Calculated properties

According to DFT (PBE), Zn5S3Se2 (space group R3m, rhombohedral) (at p = 2 GPa) has a conduction-band effective mass of 0.16 m0. At the DFT (PBEsol) level, SiGe (space group P6_3/mmc, hexagonal) shows a K0 of 83 GPa. At the HSE06@PBE level, gallium aluminum nitride (Ga5AlN6) (space group P3m1, trigonal) ((0001) in-plane biaxial strain of -1.5%) shows a theoretical bandgap energy of 3.54 eV. According to rSCAN, ReSSe (space group P-3m1) has an electronic DOS in a window of about ±0.2 eV centered on the Fermi energy of 0.632 states/eV per atom. At the DFT (PBEsol) level, cadmium sodium oxide (CdNaO2) (space group P4/mmm, tetragonal) shows an elastic constant C13 of 48.23 GPa, an elastic constant C33 of 218.4 GPa, an elastic constant C44 of 39.01 GPa, a ν (Hill average) of 0.316, a vL (polycrystal) of 5.259 km s⁻¹ and a transverse sound velocity vt of the polycrystalline aggregate of 2.727 km s⁻¹. According to DFT (PBEsol), mercury barium cobalt oxide (HgBa2CoO4) (space group P4/mmm, tetragonal) (uniaxial ε_[100] = +1.5%, ε⊥ = 0) has an electronic DOS in a window of about ±0.2 eV centered on the Fermi energy of 0.357 states/eV per atom, a DOS spin polarization near EF of -54.48 %, a maximum spin magnetic moment on a single atom of 1.653 Bohr magnetons, an energy relative to the unstrained structure of 1.317 meV per atom and a longitudinal stress in uniaxial tension (+) or compression (−) of 1.781 GPa. According to MACE-MPA-0 (machine-learned potential), Cu2SnSiO6 (space group R3) has an atomic volume of 10.9 Å3/atom. According to DFT (r2SCAN), a sheet of SiTe2 (remark: doubtful: it includes the strain energy of another functional's geometry) has a formation energy from the elements of 0.07 eV atom⁻¹.